{"formula": "hydroxylated β-Ga₂O₃(010) surface with 5.8 terminal and 5.8 bridging OH groups per nm²", "case": "Ga atom (in C2H6GaO3; bonded to O and C, and to 2 O of the surface) of the adsorbed product of the step O-GaMe2* + O3 → O-GaMe(OOOMe)* (earlier: GaMe3 binds at O-H and loses Me as CH4), adsorption density 0.73 nm⁻²", "xc": "r²SCAN+rVV10", "remark": "the product may have lower forms", "Ga–O bond length [Å]": 1.90, "Ga–C bond length [Å]": 1.94, "shortest Ga–O_surf bond distance [Å]": 1.85, "longest Ga–O bond length to the surface [Å]": 1.93, "z − z(top heavy atom of the adsorbate-free surface) [Å]": -0.1}